According to r²SCAN, the Cd_{Li} defect in α-LiMgN (space group #216) (1 in 16) has a unit-cell edge length a of 5.021 Å, a ⟨dNN⟩ (dopant site, 4-fold coordination) of 2.309 Å and a ΔV_atom/V_atom of 3.822 %.